Calculated properties

With DFT-PBE, we obtain for orthorhombic PbCdSeTe (Pmm2) an a-axis lattice constant of 4.573 Å, a lattice parameter b of 4.919 Å, a cell parameter along the c axis of 6.842 Å, a D$_{calc}$ of 5.678 g/cm^3 and an average nearest-neighbor distance of 2.829 Å.
With optB88-vdW, we obtain for InGaSTe (Fmmm) a V/N of 28 A^3/atom.
With DFT-PBEsol, we obtain for Na3As-type rubidium antimonide (uniaxial ε_[1$\bar{1}$00] = -4.5%, ε$_{⊥}$ = 0) an energy relative to the unstrained structure of 7.155 meV/atom and a uniaxial stress (+ tensile, − compressive) of -1.117 GPa.
Calculations on tetragonal silver aluminate (P4/mmm) (cell parameters taken from AgGaO$_{2}$) with optB86b-vdW (remark: doubtful) yield an electronic density of states near the Fermi level (within about 0.2 eV) of 0.166 states/eV per atom.
Calculations on RuNi3Si2 (P-3m1) with SevenNet-0 (machine-learned potential) yield a Voigt–Reuss–Hill shear modulus of 24.69 GPa, a VRH-averaged elastic modulus E of 71.37 GPa, an elastic modulus C$_{11}$ of 280.5 GPa, an elastic modulus C$_{12}$ of 232.7 GPa, an elastic modulus C$_{13}$ of 163.2 GPa and an elastic modulus C$_{33}$ of 281.9 GPa.
With DFT (r2SCAN), we obtain for NbWSe4 (P-6m2) an electronic density of states near the Fermi level (within about 0.2 eV) of 0.438 states/eV per atom.
With hybrid DFT (HSE06), we obtain for tetragonal Ge$_{2}$ZrTiO$_{6}$ (I4mm) a calculated band gap of 2.7 eV.
Calculations on tetragonal NaAgCl$_{2}$ (P4/mmm) with MACE-MPA-0+D3(BJ) (machine-learned potential) yield a bulk elastic modulus of 36 GPa.
Calculations on cubic Pb$_{2}$HfSnO$_{6}$ (Fm$\bar{3}$m) (at a pressure of 4.5 GPa) with DFT (r2SCAN) yield a harmonic average of the effective mass of holes over crystal directions of 0.550 m0.
Calculations on trigonal platinum ditelluride (P$\bar{3}$m1) with DFT (r2SCAN) yield an electronic density of states near the Fermi level (within about 0.2 eV) of 0.391 states/eV per atom.
With DFT (r2SCAN), we obtain for trigonal lanthanum scandate (P3m1) (at a pressure of 16 GPa) an a-axis lattice constant of 3.620 Å, a cell parameter along the c axis of 5.531 Å, a D$_{calc}$ of 6.135 g/cm^3, an average nearest-neighbor distance of 2.155 Å, a minimum first-shell distance around Sc of 1.970 Å and a largest Sc–ligand distance in the first coordination shell of 2.109 Å. Experimentally, LaScO3 (perovskite, Pnma) at ambient pressure has a density of 5.786 g/cm³ (from unit-cell volume).
With DFT-PBEsol, we obtain for rhombohedral TiNbCAs (R3m) an E$_{f}$ of -0.8 eV atom⁻¹.